- HgZn₃SeTe₃ (No. 25): DFT-LDA heat of formation -0.4 eV/atom
- Mg₂ScPd₃ (No. 123), +3% uniaxial deformation along [110]: HSE min. optical phonon freq. at Γ (imag. as negative) 78.50 1/cm